Calculated properties

* monoclinic zirconium tetraiodide (ZrI4) in C2/c, #15: rev-vdW-DF2 (remark: has imaginary modes) shortest I-Zr interatomic distance 2.717 Å